Computed values

formula & functional & remark & log10 of the forward rate constant in s⁻¹ (200 °C) & log10 of the forward rate constant in s⁻¹ (300 °C) & log10 of the forward rate constant in s⁻¹ (400 °C) & log10 of the backward rate constant in s⁻¹ (300 °C, per site at unit coverages) \\
\hline
CC(O)CHC(CF3)O* fragmentation step giving CHC(CF3)O* + CCO* on an Ru(0001) slab & harmonic transition-state theory on r2SCAN+rVV10//rev-vdW-DF2 & the same calculation in rev-vdW-DF2 missed its lab check on barriers & 7.4 & 8.7 & 9.5 & 3.4 \\